Computed values

When an O atom (bonded to 2 In and 2 Zn; 3.93 Å from the defect) at an O vacancy holding one H (charge +1; as H on metal; the missing O was bonded to 1 In, 2 Ga and 1 Zn; nearest metals Ga at 2.0 Å, Ga at 2.0 Å, Zn at 2.1 Å, In at 2.4 Å and Zn at 3.7 Å) in underdense amorphous InGaZnO$_4$ of density 5.24 g/cm³ is calculated with r2SCAN meta-GGA (remark: such values missed their lab check; a learned potential made the glass; the structure isn't a minimum in HSE06), the ¹⁷O quadrupolar coupling constant C_Q is 2.37 MHz and the quadrupolar asymmetry parameter η$_Q$ is 0.74.